Calculated properties

At the r2SCAN+rVV10 level, the etch step (*Si)SiBr3 + Br2(g) → *SiBr + SiBr4(g) (Br2 breaking the last Si-Si back bond) on Si(111) with one H bonded to every outermost Si atom (cell area 1.15 nm²) (remark: this method missed its lab check on barriers; a lower path may exist) shows an activation energy from the adsorbed state of 1.43 eV, an energy of the TS referenced to the separated reactants of 1.08 eV, a reverse activation barrier relative to the adsorbed products of 3.80 eV and an E_a,overall (largest rise from any state to a later one, incl. desorption) of 1.43 eV.
According to ωB97M-V//r2SCAN+rVV10, the reaction O-Mo(NtBu)2(NMe2)* + H → O-Mo(NtBu)2* + HNMe2 (ligand's removal by a hydrogen atom; following O-H* + Mo(NtBu)2(NMe2)2 → O-Mo(NtBu)2(NMe2)* + HNMe2; the grafted Mo is bonded to one O of the surface) on α-cristobalite SiO2(101) surface with a single-silanol density of 4.9 nm⁻² (surface supercell of 1.63 nm²) (remark: not checked against measurements; the surface has already gained unpaired spins) has an activation energy from the adsorbed state of 0.31 eV.